First-principles data

Er2FeGe4 (Amm2), (011) surface
functional: r²SCAN+rVV10
surface energy: 1.48 J/m2

(111) HfZnAl2 surface (P4/mmm)
functional: r²SCAN+rVV10
surface energy: 1.86 J/m2

(110) orthorhombic MgGeN2 surface
functional: DFT (PBEsol)
remark: may be polar
surface energy: 1.98 J/m2

(101) Ti6CN2 surface (P42/mnm)
functional: DFT (r2SCAN)
surface energy: 2.73 J/m2

(112) Pa3Ru7P4 surface (C2/m)
functional: DFT (r2SCAN)
surface energy: 1.71 J/m2

(11-23) Ba2Hf7O16 surface (R-3)
functional: DFT (r2SCAN)
surface energy: 0.89 J/m2

(0001) Bi2InSe4 surface (R-3m)
functional: r²SCAN+rVV10
surface energy: 0.16 J/m2

(021) ordered Mg0.125Zn0.875O surface (Cm)
functional: DFT (r2SCAN)
surface energy: 1.17 J/m2

HoNiCu4 (P-6m2), (10-10) surface, no spin
functional: DFT (PBEsol)
surface energy: 1.64 J/m2

Na2PtS2 (Cmc21), (010) surface
functional: r²SCAN+rVV10
surface energy: 0.72 J/m2

(21-30) TbPdAl surface (P-62m)
functional: DFT (r2SCAN)
surface energy: 1.41 J/m2

LiGeBO4 (I-4), (101) surface
functional: DFT (r2SCAN)
remark: may be polar
surface energy: 1.24 J/m2

(20-21) Ti2GaC MAX phase surface (P63/mmc)
functional: DFT (r2SCAN)
surface energy: 2.13 J/m2

(131) Ca3Te2S surface (C2/c)
functional: r²SCAN+rVV10
surface energy: 0.46 J/m2

(111) Mo7Tc surface (Im-3m)
functional: DFT (r2SCAN)
surface energy: 3.13 J/m2

Co5Si2B (I4/mcm), (101) surface
functional: DFT (r2SCAN)
surface energy: 2.06 J/m2